crystal; case; theory; remark; reaction energy ΔE for taking up the ligand [eV]
HfF4(100) slab; reaction HfI* + F* + SiI4(g) → HfI2* + SiFI3(g) at a top Hf atom (originally bonded to 6 F), in-plane supercell area: 1.52 nm2; r2SCAN+rVV10; "not checked against measurements; a state may be metastable"; -0.11
HfF4(100) plus one HfF4 unit; reaction Hf* + F* + SiBr4(g) → HfBr* + SiFBr3(g) at the added Hf atom (originally bonded to 6 F), in-plane supercell area: 1.52 nm2; RPBE//r2SCAN+rVV10; not checked against measurements; -0.09
bare bixbyite In2O3(111); reaction In(hfac)* + Hhfac(g) → In(hfac)2* + H* (on O) at a top In atom (originally bonded to 5 O), 1.78 nm² cell; ωB97M-V//r2SCAN+rVV10; "not checked against measurements; a state may be metastable"; -1.66
fluorinated m-HfO2(-111) with 18.3 F/nm²; reaction Hf* + F* + Hacac(g) → Hf(acac)* + HF(g) at a top Hf atom (originally bonded to already come out onto the surface, 6.3 Å from its site, and has 6 F), reconstructed surface, 1.31 nm² cell; r2SCAN+rVV10; "not checked against measurements; the surface has many rebuilt forms, and lower ones may exist; the surface is metastable, as it has a lower form"; -1.07
α-AlF3(01-12) decorated with a single added AlF3 unit; reaction AlCl* + F* + HCl(g) → AlCl2* + HF(g) at the added Al atom (originally bonded to 5 F), in-plane supercell area: 1.92 nm2; r2SCAN+rVV10; "not checked against measurements; a state may be metastable"; 0.46
bare a-Al2O3; reaction AlCl3(py)* + pyridine(g) → AlCl3(py)2* (py = pyridine) at a top Al atom (originally bonded to 3 O), in-plane supercell area: 1.11 nm2; HSE06-D3(BJ)//r2SCAN+rVV10; "not checked against measurements; a state may be metastable; crowded by its periodic images; one patch of a glass that a learned potential made"; -0.67
Co(0001) with an adatom; reaction Co(Me2amd)* + H(Me2amd)(g) → Co(Me2amd)2* + 0.5 H2(g) (Me2amd = N,N'-dimethylacetamidinate) at the added Co atom (originally bonded to 3 Co), 1.31 nm² cell; r2SCAN+rVV10; "not checked against measurements; a state may be metastable"; -1.82
fluorinated (10-10)-oriented wurtzite ZnO, fluorine areal density 11.9×10¹⁴ cm⁻²; reaction Zn(THF)* + THF(g) → Zn(THF)2* at a top Zn atom (originally bonded to 4 F and 1 O), in-plane supercell area: 1.34 nm2; ωB97M-V//r2SCAN+rVV10; "not checked against measurements; the surface is metastable, as it has a lower form"; -1.21
fluorinated monoclinic ZrO2(-111), with 18.0 F per nm²; reaction Zr(HCOO)* + F* + HCOOH(g) → Zr(HCOO)2* + HF(g) at a top Zr atom (originally bonded to already come out onto the surface, 6.4 Å from its site, and has 6 F), in a rebuilt form of the surface, 1.33 nm² cell; HSE06-D3(BJ)//r2SCAN+rVV10; "not checked against measurements; includes a rearrangement of the surface; the surface has many rebuilt forms, and lower ones may exist; the surface is metastable, as it has a lower form"; -0.34
SnF4(001); reaction SnCl* + F* + HCl(g) → SnCl2* + HF(g) at a top Sn atom (originally bonded to 6 F), 1.65 nm² cell; ωB97M-V//r2SCAN+rVV10; "not checked against measurements; a state may be metastable"; 0.39
ZnF2(110) slab; reaction Zn* + F* + Hhfac(g) → Zn(hfac)* + HF(g) at a top Zn atom (originally bonded to 5 F), in-plane supercell area: 1.65 nm2; RPBE//r2SCAN+rVV10; not checked against measurements; 0.85
InF3(01-12) slab; reaction In* + F* + Hhfac(g) → In(hfac)* + HF(g) at a top In atom (originally bonded to 6 F), in-plane supercell area: 1.17 nm2; rev-vdW-DF2//r2SCAN+rVV10; not checked against measurements; -0.19